- Pt<sub>2</sub>GeSi [No. 31], +3% equibiaxial strain in (001): PBE electronic DOS in a window of about ±0.2 eV centered on the Fermi energy 0.272 states/eV per atom, energy relative to the unstrained structure 18.10 meV atom⁻¹, mean in-plane stress (negative in compression) 5.609 GPa